Calculated properties

At the LAK on r2SCAN geometries level, an In atom (neighbours O at 2.07, 2.08, 2.10, 2.17 and 2.24 Å; nearest metal Ga at 2.92 Å; 2.35 Å from the defect) at an O vacancy (charge +1; the missing O was bonded to 3 In; nearest metals In at 2.0 Å, In at 2.2 Å, In at 2.3 Å, Ga at 3.3 Å and Ga at 3.7 Å) in reduced-density amorphous InGaZnO<sub>4</sub> (ρ = 4.75 g cm⁻³) (remark: a learned potential made the glass; this form is never the stable one in HSE06) shows a N<sub>s</sub>↑ − N<sub>s</sub>↓ in the atom's PAW sphere of 0.007 electrons, a l = 1 projected spin population in the atom's PAW augmentation sphere of 0.001 electrons and an atomic d spin population ρ<sub>d</sub> within the PAW radius of 0.003 electrons.